1. Ba4CuAu2Zn (Cm): DFT (LDA) (remark: doubtful: it includes the strain energy of another functional's geometry) energy of mixing from Ba4Au3Zn and Ba4Cu3Zn in the Pmm2 structure 0.161 meV/atom